Computed values

When calcite-type nickel carbonate is calculated with vdW-DF-cx (remark: in its own antiferromagnetic order), the magnetic moment is 0.00 μB/atom.

When Ni2TiAl (space group #225) is calculated with vdW-DF3-opt2, the magnetic moment is 0.00 μB/atom.

We ran BLYP on Heusler Pd2MnSn and found that its magnetic moment is 1.04 μB/atom. Measurements on it find a saturation moment per atom of 1.05 μB.

We ran r2SCAN+rVV10 on L12 ScPt3 (space group Pm-3m) and found that its magnetic moment is 0.00 μB/atom.

When cubic perovskite rubidium cobalt fluoride is calculated with PBE0 (remark: in its own antiferromagnetic order), the magnetic moment is 0.00 μB/atom.

We ran HSE06 hybrid DFT on rocksalt europium telluride (remark: in its own antiferromagnetic order) and found that its magnetic moment is 0.00 μB/atom.

When HoIr (space group #221) is calculated with GGA-PBEsol (remark: 4f moments left out), the magnetic moment is 0.00 μB/atom.

When C14 ScMn2 is calculated with r2SCAN+D3, the magnetic moment is 0.02 μB/atom.